Computed values

formula, symmetry, theory, interlayer distance in the bulk crystal [angstrom], closest interlayer contact distance [angstrom]
Br6 F2 Os1, P21/c, r²SCAN+rVV10, 4.30, 3.13
IrTe2, P-1, r²SCAN+rVV10, 5.48, 3.43
Br1 I1 La1, Cmcm, r²SCAN+rVV10, 6.91, 4.01
Co2 Nb1 S3, P21/m, r²SCAN+rVV10, 5.75, 3.52